Calculated properties

[r2SCAN] tetragonal Hf₂NbGa(110) surface (space group P4/mmm), 12.1 Å slab: γ_surf = 1.9 J m-2
[r2SCAN] La5YAg4 (space group P4/mmm), (101) surface, 11.0 Å film: γ_surf = 1.0 J m-2
[SCAN] tetragonal Al₂GeTe(110) surface (space group I4̄2d), 10.5 Å slab (remark: doubtful: it includes the strain energy of another functional's geometry): γ_surf = 0.7 J m-2
[r2SCAN+SOC] tetragonal ordered Mg₀.₂Zn₀.₈Zr(101) surface (space group P4/mmm), 13.0 Å slab (remark: doubtful: it includes the strain energy of another functional's geometry): γ_surf = 1.8 J m-2